Calculated properties

Formula, Space group, System, Functional, Result
rhombohedral zirconium diselenide (ZrSe₂), "R3̄m, rhombohedral", lattice fixed to that of ZrS₂, vdW-DF-cx, "near-Fermi-level density of states (DOS, window half-width ≈ 0.2 eV) 0.125 states/eV per atom"
rhombohedral ordered CGe₀.₄Si₀.₆, "R3m, rhombohedral", -, LAK, "near-Fermi-level density of states (DOS, window half-width ≈ 0.2 eV) 0.203 states/eV per atom"
orthorhombic AuRhIr₂Ba₂B₄, "C222, orthorhombic", -, HSE06, "near-Fermi-level density of states (DOS, window half-width ≈ 0.2 eV) 0.270 states/eV per atom; Voigt–Reuss–Hill shear modulus 63.36 GPa; isotropic Young's modulus in the Voigt–Reuss–Hill (VRH) scheme 157.3 GPa; νH 0.241; polycrystalline P-wave velocity 4.440 km s⁻¹; isotropic aggregate VS 2.593 km s⁻¹"
orthorhombic NiRhYLa, "Amm2, orthorhombic", -, OFR2, "near-Fermi-level density of states (DOS, window half-width ≈ 0.2 eV) 0.639 states/eV per atom; average Fermi velocity 4.014 10⁵ m/s"